Calculated properties

Compound	Symmetry	Theory	Remark	Result
CuCo₂Zr₂	Immm, #71	PBEsol	-	cell volume per atom 15 Å³/atom
Pt₂YLaB₂N₂	P4mm, #99	PBEsol	-	C33 409.5 GPa; C44 86.95 GPa; Poisson's ratio from the Hill-averaged bulk and shear moduli 0.285; longitudinal acoustic velocity (polycrystalline average) 5.648 km/s; transverse acoustic velocity vT in polycrystalline form 3.099 km/s; θD from elastic constants 431.5 K
LaRbSe₂	P3̄m1, #164	PBEsol	-	lowest ω_opt(Γ) (< 0 if imaginary) 50.10 cm^-1; average high-frequency dielectric constant 5.296; lattice thermal conductivity at 300 K, averaged over x, y and z 1.920 W/(m·K); lattice thermal conductivity perpendicular to the c axis at 300 K 2.315 W/(m·K); c-axis κ_lat at 300 K 1.132 W/(m·K); Tr(κL)/3 at 300 K with zero isotopic mass variance 1.933 W/(m·K)
GaAl3P3Sb	Pmm2	HSE06	doubtful	me* 0.29 m_e